Simulation summary

With transition-state theory on r²SCAN+rVV10, we obtain for the reaction Hf(NMe2)4 → Hf(NMe2)3* + NMe2* (Hf(NMe2)4 = tetrakis(dimethylamido)hafnium) at a full inhibitor layer of acetone (bound by acetone → C3H5O* + ½ H2; 4.7 per nm²) on bare W(110) (1.48 nm² cell, gas at 10 Pa) (remark: not checked against measurements; a structure isn't fully relaxed; from a constrained structure, not a true saddle; the final products' energy is unknown; with estimated vibrations) a log10 of the net rate per site in s⁻¹, ignoring competing reactions (150 °C) of -39.6, a log10 of the net rate per site in s⁻¹, ignoring competing reactions (250 °C) of -33.4 and a log10 of the net rate per site in s⁻¹, ignoring competing reactions (350 °C) of -29.1.
With transition-state theory on r²SCAN+rVV10, we obtain for the reaction O-H* + Ru(EtCp)2 → O-Ru(EtCp)* + EtCpH (Ru(EtCp)2 = bis(ethylcyclopentadienyl)ruthenium) at a full inhibitor layer of benzoic acid (bound by PhCOOH + OH* → C7H5O2* + H2O; 3.4 per nm²), less one molecule per cell, on amorphous SiO₂ surface with an OH density of 4.1 nm⁻² (cell footprint 1.45 nm², gas pressure set to 10 Pa) (remark: not checked against measurements; one patch of a glass that a learned potential made; the slab has a lower form; with estimated vibrations) a log10 of the net rate per site in s⁻¹, ignoring competing reactions (150 °C) of -33.2, a log10 of the net rate per site in s⁻¹, ignoring competing reactions (250 °C) of -27.4 and a log10 of the net rate per site in s⁻¹, ignoring competing reactions (350 °C) of -23.5.
With r²SCAN+rVV10, we obtain for the reaction RuO4 → RuO3* + O* at a full inhibitor layer of butyltrihydroxysilane (bound by Si(nBu)(OH)3 → SiC4H11O3* + ½ H2; 5.4 per nm²), less one molecule per cell, on bare Cu(111) (1.48 nm² cell) (remark: the inhibitors move aside, over an unknown barrier; the reference layer relaxed to a lower form) a Bader charge of the reacting Ru atom at the transition state of 1.70 e and a Bader charge of the reacting O atom at the transition state of -1.12 e.
Calculations on the reaction O-H* + Hf(NMe2)4 → O-Hf(NMe2)3* + HNMe2 (Hf(NMe2)4 = tetrakis(dimethylamido)hafnium) at a full inhibitor layer of butyl(dimethylamino)dimethylsilane (bound by SiMe2(nBu)(NMe2) + H* → SiC6H15* + C2H7N; 2.5 per nm²) on amorphous HfO₂ surface with an OH density of 6.7 nm⁻² (simulation cell cross-section 1.19 nm²) with r²SCAN+rVV10 (remark: not checked against measurements; a surface atom is drawn up, over an unknown barrier; one patch of a glass that a learned potential made) yield a reaction energy (from the separated reactants to the adsorbed products) of 1.24 eV.
Calculations on the reaction Mo(cht)(CO)2* + H2 → Mo(cht)(CO)2(H2) (which leaves the surface) on Mo(cht)(CO)₃-dosed a-Ta₂O₅, 4.7 OH/nm², i.e. Mo(cht)(CO)₃ → Mo(cht)(CO)₂* + CO (cell footprint 1.27 nm², gas pressure set to 10 Pa) with transition-state theory on ωB97M-V//r²SCAN+rVV10 (remark: not checked against measurements; one patch of a glass that a learned potential made; the slab has a lower form) yield a Arrhenius activation energy of the reaction from the adsorbed state (250 °C) of 0.84 eV, a log10 of the rate constant of the reaction from the adsorbed state in s⁻¹ (250 °C) of 4.7, a log10 of the reverse rate constant in s⁻¹ (250 °C) of 9.4, a Arrhenius activation energy of desorption of the gaseous product (250 °C) of 0.99 eV, a log10 of the rate constant of desorption of the gaseous product in s⁻¹ (250 °C) of 9.2 and a log10 of the reaction probability per collision (250 °C) of -9.2.
With transition-state theory on optB88-vdW//r²SCAN+rVV10, we obtain for the reaction [C11H19O2]* + Mo(CO)6 → [C11H19O2]Mo(CO)5* + CO at a full inhibitor layer of 2,2,6,6-tetramethyl-3,5-heptanedione (enol) (bound by Hthd → C11H19O2* + ½ H2; 1.7 per nm²) on clean TiN(100) (cell footprint 1.78 nm², gas pressure set to 10 Pa) (remark: not checked against measurements; from a constrained structure, not a true saddle; its electronic state is in doubt; with estimated vibrations) a log10 of the net rate per site in s⁻¹, ignoring competing reactions (150 °C) of -23.5, a log10 of the net rate per site in s⁻¹, ignoring competing reactions (250 °C) of -19.4 and a log10 of the net rate per site in s⁻¹, ignoring competing reactions (350 °C) of -16.6.
Calculations on the reaction Ru(tmm)(CO)3 → RuC7H6O3* (in which the surface's O-H bond parts; Ru(tmm)(CO)3 = tricarbonyl(trimethylenemethane)ruthenium) at a full inhibitor layer of aniline (bound by aniline + OH* → C6H6N* + H2O; 3.3 per nm²) on hydroxyl-covered hexagonal La₂O₃(0001) (OH coverage 10.0 nm⁻²) (simulation cell cross-section 1.20 nm²) with r²SCAN+rVV10 (remark: not checked against measurements; the inhibitors move aside, over an unknown barrier; the slab has a lower form; the surface has many forms, and lower ones may exist) yield a transition-state energy (relative to the separated reactants) of 1.13 eV, an activation barrier (from the adsorbed state) of 1.83 eV and a shift of the transition-state energy by the inhibitor (inhibited less uninhibited surface, each at its best site) of 1.32 eV.
Calculations on the reaction MeSO3H → O3SMe* + H* (by O-H scission; MeSO3H = methanesulfonic acid) on bare Ru(0001) (1.01 nm² cell, gas at 10 Pa) with transition-state theory on optB88-vdW//r²SCAN+rVV10 (remark: r2SCAN+rVV10 missed its lab check on sticking probabilities; a lower, reacted state exists) yield a log10 of the net rate per site in s⁻¹, ignoring competing reactions (150 °C) of 4.4, a log10 of the net rate per site in s⁻¹, ignoring competing reactions (250 °C) of 4.4, a log10 of the net rate per site in s⁻¹, ignoring competing reactions (350 °C) of 4.3 and a log10 of the net rate per site in s⁻¹, ignoring competing reactions (450 °C) of 4.3.
Calculations on the reaction C4H12NOSi* + H2O → C4H13NOSi + OH* at a full inhibitor layer of bis(dimethylamino)dimethylsilane (bound by SiMe2(NMe2)2 + H* → SiC4H12N* + C2H7N; 2.0 per nm²) on amorphous MoO3 with 4.1 OH per nm² (a model of molybdenum's native oxide) (1.46 nm² cell, gas at 10 Pa) with transition-state theory on optB88-vdW//r²SCAN+rVV10 (remark: r2SCAN+rVV10 missed its lab check on layers' densities and losses; from a constrained structure, not a true saddle; one patch of a glass that a learned potential made; with estimated vibrations) yield a log10 of the rate constant of the reaction from the adsorbed state in s⁻¹ (250 °C) of 1.6.
Calculations on tetrakis(dimethylamido)zirconium adsorbed on a full inhibitor layer of butanethiol (bound by BuSH + OH* → C4H9S* + H2O; 3.0 per nm²), less one molecule per cell, on monoclinic ZrO₂(1̄11), hydroxylated (4.5 bridging OH per nm²) (simulation cell cross-section 1.33 nm²) with r²SCAN+rVV10 (remark: not checked against measurements; it binds more strongly between the inhibitors) yield a molecular adsorption energy (negative if bound) of -1.59 eV.
Calculations on tris(tert-butoxy)(hydroxy)silane adsorbed on a full inhibitor layer of aniline (bound by aniline → C6H6N* + ½ H2; 2.6 per nm²), less one molecule per cell, on clean Mo(110) surface (simulation cell cross-section 1.54 nm²) with r²SCAN+rVV10 yield a shortest distance from the molecule's O to an inhibitor's H of 2.20 Å, a height of the precursor's Si above the undisturbed layer's top heavy atom of 1.8 Å and a net Bader charge of the adsorbed molecule of -0.15 e.
With ωB97M-V//r²SCAN+rVV10, we obtain for the reaction Ru(dmbd)(CO)3 → Ru(dmbd)(CO)2* + CO (Ru(dmbd)(CO)3 = tricarbonyl(2,3-dimethylbutadiene)ruthenium) on β-Si₃N₄(0001) terminated with 6.0 Cl/nm² and 6.0 NH/nm² (simulation cell cross-section 1.50 nm²) (remark: r2SCAN+rVV10 missed its lab check on barriers) an activation barrier (from the adsorbed state) of 1.54 eV and a transition-state energy (relative to the separated reactants) of 1.00 eV.
Calculations on the reaction Hf(MeCp)2Me(OMe) → Hf(MeCp)2(OMe)* + Me* (Hf(MeCp)2Me(OMe) = methoxo(methyl)bis(methylcyclopentadienyl)hafnium) on bare NiAl(110) (0.92 nm² cell) with r²SCAN+rVV10 (remark: this method missed its lab check on barriers) yield an activation barrier (from the adsorbed state) of 1.25 eV and a transition-state energy (relative to the separated reactants) of 0.08 eV.
Calculations on the reaction O-H* + MoOCl4 → O-MoOCl3* + HCl on Si0.5Ge0.5(100), with OH on each dimer's Si and H on its Ge, on alternate sides of the row (1.22 nm² cell) with optB88-vdW//r²SCAN+rVV10 (remark: r2SCAN+rVV10 missed its lab check on barriers; an electron probably moves on adsorption; one random arrangement of the alloy) yield an activation barrier (from the adsorbed state) of 0.73 eV.
Calculations on the reaction [C4H9O3P]H* + Ru(EtCp)2 → [C4H9O3P]Ru(EtCp)* + EtCpH (Ru(EtCp)2 = bis(ethylcyclopentadienyl)ruthenium) at a full inhibitor layer of butylphosphonic acid (bound by BuPO3H2 + OH* → PC4H10O3* + H2O; 3.8 per nm²), less one molecule per cell, on non-crystalline RuO₂ skin on Ru(0001) carrying 3.8 OH groups per nm² (native oxide of ruthenium, modelled) (cell footprint 1.57 nm², gas pressure set to 10 Pa) with transition-state theory on r²SCAN+rVV10 (remark: not checked against measurements; from a constrained structure, not a true saddle; its electronic state is in doubt; one patch of a glass that a learned potential made; the reference layer relaxed to a lower form; with estimated vibrations) yield a log10 of the reaction probability per collision (250 °C) of -17.9.
With transition-state theory on ωB97M-V//r²SCAN+rVV10, we obtain for the reaction HfCp(NMe2)3 → Hf(C5H5)(NMe2)2* + NMe2* (with further changes of bonds; HfCp(NMe2)3 = (cyclopentadienyl)tris(dimethylamido)hafnium) on amorphous InGaZnO₄ surface with an OH density of 6.9 nm⁻² (cell footprint 1.16 nm², gas pressure set to 10 Pa) (remark: r2SCAN+rVV10 missed its lab check on sticking probabilities; a lower path may exist; crowded by its periodic images; one patch of a glass that a learned potential made; other bonds change too; the product can fall back, so it assumes a further step that takes 1 s; the slab has a lower form; with estimated vibrations) a log10 of the net rate per site in s⁻¹, ignoring competing reactions (150 °C) of -14.1, a log10 of the net rate per site in s⁻¹, ignoring competing reactions (250 °C) of -11.4, a log10 of the net rate per site in s⁻¹, ignoring competing reactions (350 °C) of -9.5 and a log10 of the net rate per site in s⁻¹, ignoring competing reactions (450 °C) of -9.4.
With transition-state theory on HSE06-D3(BJ)//r²SCAN+rVV10, we obtain for the reaction MoCl5 → MoCl4* + Cl* at a full inhibitor layer of octylphosphonic acid (bound by OctPO3H2 → OctPO3H2*; 4.5 per nm²), less one molecule per cell, on amorphous Al₂O₃ surface with an OH density of 7.2 nm⁻² (cell footprint 1.11 nm², gas pressure set to 10 Pa) (remark: not checked against measurements; an unconfirmed saddle; one patch of a glass that a learned potential made; the reference layer relaxed to a lower form; the slab has a lower form; with estimated vibrations) a log10 of the rate constant of the reaction from the adsorbed state in s⁻¹ (400 °C) of -3.6.